| Formula | Space group | Method | Result |
|---|---|---|---|
| Pd15Sn4Bi | P4/mmm | r²SCAN | density of states at the Fermi energy including spin-orbit interaction 0.19 per eV per atom |
| CaTa3S6 | P63/mcm | r²SCAN | density of states at the Fermi energy including spin-orbit interaction 0.33 per eV per atom; spin-orbit-corrected cohesive energy E_coh 5.76 eV/atom |